Calculated properties

crystal & space group & functional & elastic Debye temperature [K] \\
\hline
MnRu$_{2}$Bi & Fm-3m, cubic & GGA-PBEsol & 336.2 \\
K$_{3}$SbTe$_{3}$ & R3m, rhombohedral & GGA-PBEsol & 136.2 \\
VMnAl & I4mm & HISS & 692.9 \\
AgSn$_{2}$Te$_{3}$ & Immm, orthorhombic & LDA & 202.4 \\
MgZrRhIn & F-43m, cubic & GGA-PBEsol & 253.9 \\
YCuS$_{2}$ & P3m1, trigonal & LDA & 366.0 \\
HfZr$_{2}$GeO$_{8}$ & C2/m, monoclinic & GGA-PBEsol & 573.7 \\
TaNiAl2 & P4/mmm & HISS & 462.4 \\
ScInSe$_{2}$ & P6$_{3}$/mmc, hexagonal & HSE & 253.9 \\
Hf2CrIn & P4/mmm & HSE & 246.2 \\
Ag$_{4}$Al & Immm, orthorhombic & GGA-PBEsol & 247.7 \\
Hf2ZnCu & P4/mmm & GGA-PBEsol & 223.2 \\
GaBAsSb & Pmm2, orthorhombic & PET-OMAD-S (machine-learned potential) & 330.0 \\
CsLuSTe & R3m, rhombohedral & GGA-PBEsol & 203.8 \\
GaAlBNAs$_{2}$ & Cm, monoclinic & PET-MAD-S 1.6 (machine-learned potential) & 467.4 \\
HfPtZn & Cmcm & HSE & 267.0 \\